Computed values

formula; space group; case; functional; CQ(⁶⁹Ga) [MHz]; atomic spin population (Voronoi partitioning) [electrons]
wurtzite GaN; P63mc; Ru on Ga's site, charge 0, spin 1/2, about Cs symmetry, nucleus: Ga with 4 N at 1.95 to 1.96 Å, 3.24 Å from the atom with the most spin, mean of 2 alike; PBEsol on HSE06 geometries; 4.39; 0.006